First-principles data

Cd₄ZnHgS₆ [Cm, No. 8] by WC (remark: doubtful: it includes the strain energy of another functional's geometry) => enthalpy of mixing ΔH_mix from the Imm2 end members Cd₂HgS₃ and Cd₂ZnS₃ 2.272 meV per atom